Rb$_2$Ni$_3$S$_4$ [No. 69] was studied in r2SCAN, where its phonon cut-off frequency ν$_{max}$ equals 379 cm^-1, its first moment of the normalized phonon density of states equals 201 cm^-1, its Debye temperature from the first moment of the phonon density of states equals 386 K, its largest phonon DOS gap equals 16 cm^-1, its zero-point energy correction equals 37.4 meV atom⁻¹ and its heat capacity per unit mass at constant volume and 298 K equals 0.428 J/g·K.